DFT results

At the rev-vdW-DF2 on r2SCAN+rVV10 geometries level, the reaction Zn-O + H2O → Zn-OH + H-O of one molecule with one Zn-O bond in ZnSnO$_3$ in the amorphous state (at one 2.06 Å bond picked as typical, with the attacked Zn bonded to 5 O, and the leaving O to 2 Sn and 2 Zn at angles of 104°, 109° and 110° to the bond) (remark: barely checked against measurements; a learned potential made the glass; other bonds change too; probably about 0.2 eV too low, to judge by coupled cluster on molecules; the search is unsure in glasses with a metal; the highest of 2 saddles; the H passes by way of another atom; the energy may include a settling of the glass; a higher saddle may lie on the way) shows a transition-state energy (relative to the free gas and the empty glass) of 1.56 eV.
At the PBE0-D3(BJ) on r2SCAN+rVV10 geometries level, the reaction Ge-O + HCl → Ge-Cl + H-O of one molecule with one Ge-O bond in amorphous GeO2 (lowest found in a search over such bonds) (remark: barely checked against measurements; a learned potential made the glass; probably about 0.2 eV too low, to judge by coupled cluster on molecules; a higher saddle may lie on the way) shows a transition-state energy (relative to the free gas and the empty glass) of 0.12 eV.
At the RPBE//r2SCAN+rVV10 level, the etch step (*O)SiF3 + Cl(g) → *O• + SiClF3(g) (Cl• breaking the last Si-O back bond, from the Si side; once the site has reacted with 2 HF) on α-cristobalite SiO2(101) with 4.9 F per nm² (1.63 nm² cell) (remark: r2SCAN+rVV10 missed its lab check on barriers; semilocal DFT tends to lower or remove radicals' barriers; without the halogen atom's spin-orbit coupling) shows a transition-state energy (relative to the separated reactants) of 1.13 eV.
At the rev-vdW-DF2 on r2SCAN+rVV10 geometries level, the reaction Si-O + H2 → Si-H + H-O of one molecule with one Si-O bond in amorphous ZrSiO4 (at one 1.64 Å bond picked as typical, with the attacked Si bonded to 4 O, and the leaving O to 2 Si at an angle of 120° to the bond) (remark: barely checked against measurements; a learned potential made the glass; other bonds change too; probably about 0.2 eV too low, to judge by coupled cluster on molecules; the search is unsure in glasses with a metal; the highest of 2 saddles) shows a transition-state energy (relative to the free gas and the empty glass) of 2.33 eV and an activation barrier (from the molecule's lowest state beside the bond) of 2.22 eV.
According to r2SCAN+rVV10, the reaction Si-O + H2 → Si-H + H-O of one molecule with one Si-O bond in MgSiO$_3$ in the amorphous state (at one 1.73 Å bond picked as typical, with the attacked Si bonded to 4 O, and the leaving O to 2 Si and 1 Mg at angles of 94° and 158° to the bond) (remark: barely checked against measurements; a learned potential made the glass; other bonds change too; probably about 0.2 eV too low, to judge by coupled cluster on molecules; the search is unsure in glasses with a metal; a higher saddle may lie on the way) has a transition-state energy (relative to the free gas and the empty glass) of 2.59 eV and an activation barrier (from the molecule's lowest state beside the bond) of 1.55 eV.
At the r2SCAN+rVV10 level, the reaction Ga-O + NH3 → Ga-NH2 + H-O of one molecule with one Ga-O bond in Ga$_2$O$_3$ in the amorphous state (at one 1.78 Å bond picked for a low transition state, with the attacked Ga bonded to 4 O, and the leaving O to 2 Ga at an angle of 140° to the bond) (remark: barely checked against measurements; a learned potential made the glass; other bonds change too; probably about 0.2 eV too low, to judge by coupled cluster on molecules; the search is unsure in glasses with a metal; the attacked bond doesn't fully break) shows a transition-state energy (relative to the free gas and the empty glass) of 0.21 eV and an activation barrier (from the molecule's lowest state beside the bond) of 0.42 eV.
At the PBE0-D3(BJ) on r2SCAN+rVV10 geometries level, the reaction B-O + H2S → B-SH + H-O of one molecule with one B-O bond in amorphous Si$_{28}$B$_6$P$_4$O$_{75}$ (BPSG, 3 B : 2 P : 14 Si) (at one 1.36 Å bond picked as typical, with the attacked B bonded to 3 O, and the leaving O to 1 B and 1 Si at an angle of 137° to the bond) (remark: barely checked against measurements; the glass is a bond-switching model; probably about 0.2 eV too low, to judge by coupled cluster on molecules; the attacked bond doesn't fully break) shows a transition-state energy (relative to the free gas and the empty glass) of 1.84 eV and an activation barrier (from the molecule's lowest state beside the bond) of 1.79 eV.
According to r2SCAN+rVV10, the reaction Si-CH3 + CH3OH → Si-OCH3 + CH4 of one molecule with one Si-CH3 bond in hydrogenated amorphous silicon carbide (SiC:H) with 42% H (modelled as Si40C44H60) (lowest found in a search over such bonds) (remark: barely checked against measurements; the glass is a bond-switching model; probably about 0.2 eV too low, to judge by coupled cluster on molecules) has a transition-state energy (relative to the free gas and the empty glass) of 1.60 eV.
According to rev-vdW-DF2 on r2SCAN+rVV10 geometries, the reaction Si-OH + HBr → Si-Br + H2O of one molecule with one Si-OH bond in amorphous SiO$_2$ with one OH group per six Si atoms (Si$_{36}$O$_{75}$H$_6$ model) (at one 1.62 Å bond picked for a low product, with the attacked Si bonded to 4 O, and the leaving O to 1 H and 1 Si at an angle of 118° to the bond) (remark: barely checked against measurements; the glass is a bond-switching model; probably about 0.2 eV too low, to judge by coupled cluster on molecules) has a transition-state energy (relative to the free gas and the empty glass) of 0.75 eV and an activation barrier (from the molecule's lowest state beside the bond) of 1.30 eV.
At the r2SCAN+rVV10 level, the reaction Ge-S + NH3 → Ge-NH2 + H-S of one molecule with one Ge-S bond in GeS$_2$ in the amorphous state (at one 2.14 Å bond picked for a low transition state, with the attacked Ge bonded to 3 S, and the leaving S to 2 Ge at an angle of 100° to the bond) (remark: barely checked against measurements; a learned potential made the glass; probably about 0.2 eV too low, to judge by coupled cluster on molecules; the attacked bond doesn't fully break) shows a transition-state energy (relative to the free gas and the empty glass) of -0.29 eV and an activation barrier (from the molecule's lowest state beside the bond) of 1.67 eV.
At the r2SCAN+rVV10 level, the reaction P-O + HBr → P-Br + H-O of one molecule with one P-O bond in phosphosilicate glass with one P to eight Si (modelled as Si32P4O74) (at one 1.56 Å bond picked as typical, with the attacked P bonded to 4 O, and the leaving O to 1 P and 1 Si at an angle of 127° to the bond) (remark: barely checked against measurements; the glass is a bond-switching model; other bonds change too; probably about 0.2 eV too low, to judge by coupled cluster on molecules; the highest of 2 saddles; a higher saddle may lie on the way) shows a transition-state energy (relative to the free gas and the empty glass) of 2.35 eV and an activation barrier (from the molecule's lowest state beside the bond) of 2.57 eV.
At the r2SCAN on r2SCAN+rVV10 geometries level, the reaction Si-O + HF → Si-F + H-O of one molecule with one Si-O bond in CaMgSi$_2$O$_6$ in the amorphous state (at one 1.67 Å bond picked as typical, with the attacked Si bonded to 4 O, and the leaving O to 2 Si and 1 Ca at angles of 88° and 111° to the bond) (remark: barely checked against measurements; a learned potential made the glass; other bonds change too; probably about 0.2 eV too low, to judge by coupled cluster on molecules; the search is unsure in glasses with a metal) shows a transition-state energy (relative to the free gas and the empty glass) of 0.64 eV.
According to RPBE//r2SCAN+rVV10, the etch step (*Si)GeCl3 + Cl(g) → *Si• + GeCl4(g) (Cl• breaking the last Ge-Si back bond, from the Ge side) on Si(111), with one H on each top Si atom (1.15 nm² cell) (remark: r2SCAN+rVV10 missed its lab check on barriers; semilocal DFT tends to lower or remove radicals' barriers; without the halogen atom's spin-orbit coupling) has a transition-state energy (relative to the separated reactants) of 0.12 eV.
According to r2SCAN+rVV10, the reaction Ti-O + H2S → Ti-SH + H-O of one molecule with one Ti-O bond in TiO$_2$ in the amorphous state (mean over 2 typical bonds) (remark: barely checked against measurements; a learned potential made the glass; probably about 0.2 eV too low, to judge by coupled cluster on molecules; the search is unsure in glasses with a metal; many such bonds gave no path; the molecule may have easier ways to react; at some sites the attacked bond doesn't fully break; at some sites it includes a lasting rearrangement of the glass) has a transition-state energy (relative to the free gas and the empty glass) of 3.49 eV.
At the PBE0-D3(BJ) on r2SCAN+rVV10 geometries level, the reaction La-O + H2O → La-OH + H-O of one molecule with one La-O bond in La$_2$O$_3$ in the amorphous state (at one 2.34 Å bond picked as typical, with the attacked La bonded to 7 O, and the leaving O to 4 La at angles of 96°, 102° and 102° to the bond) (remark: barely checked against measurements; a learned potential made the glass; other bonds change too; probably about 0.2 eV too low, to judge by coupled cluster on molecules; the search is unsure in glasses with a metal; the attacked bond doesn't fully break) shows a transition-state energy (relative to the free gas and the empty glass) of 0.21 eV.
According to PBE0-D3(BJ) on r2SCAN+rVV10 geometries, the reaction Si-Si + H2 → Si-H + H-Si of one molecule with one Si-Si bond in amorphous Si$_{52}$N$_{56}$H$_{16}$ (a model of Si-rich SiN:H at 13 at.% H concentration) (at one 2.37 Å bond picked as typical, with the attacked Si bonded to 2 N and 2 Si, and the leaving Si to 1 H, 2 N and 1 Si at angles of 100°, 114° and 119° to the bond) (remark: barely checked against measurements; the glass is a bond-switching model; other bonds change too; probably about 0.2 eV too low, to judge by coupled cluster on molecules; the highest of 2 saddles; a higher saddle may lie on the way) has a transition-state energy (relative to the free gas and the empty glass) of 2.67 eV and an activation barrier (from the molecule's lowest state beside the bond) of 2.84 eV.